Calculated properties

crystal	symmetry	functional	unit cell dimension a [Å]	b-axis length [Å]	lattice parameter c [Å]	angle β between lattice vectors a and c [°]
Pb3Bi(PO4)3	Cc	RPBE	10.783	15.225	9.317	125.31